According to DFT-r2SCAN, La3Ni4Al2 [C2/m] has a main component V_zz of the EFG tensor at Al of 3.01 ×10²¹ V/m², a (V_xx − V_yy)/V_zz at the Al site of 0.33, a magnitude of C_Q(Al) of 10.7 MHz and a position of the highest-frequency peak in the aluminum NQR spectrum of 3.14 MHz. At the DFT-r2SCAN level, La2IrAg [#11] shows a main component V_zz of the EFG tensor at Ag of 6.81 ×10²¹ V/m² and a (V_xx − V_yy)/V_zz at the Ag site of 0.37. At the r²SCAN+rVV10 level, CeInSiS4 [#2] shows a main component V_zz of the EFG tensor at In of 2.48 ×10²¹ V/m², a (V_xx − V_yy)/V_zz at the In site of 0.55, a magnitude of C_Q(In) of 46.2 MHz, a position of the highest-frequency peak in the indium NQR spectrum of 7.52 MHz, a main component V_zz of the EFG tensor at Si of -1.23 ×10²¹ V/m² and a (V_xx − V_yy)/V_zz at the Si site of 0.46. At the DFT-r2SCAN level, Eu2ZnVO2S2 [#156] shows a main component V_zz of the EFG tensor at Zn of -6.62 ×10²¹ V/m², a (V_xx − V_yy)/V_zz at the Zn site of 0.00, a magnitude of C_Q(Zn) of 19.5 MHz, a position of the highest-frequency peak in the zinc NQR spectrum of 5.86 MHz, a main component V_zz of the EFG tensor at V of -5.69 ×10²¹ V/m² and a (V_xx − V_yy)/V_zz at the V site of 0.00.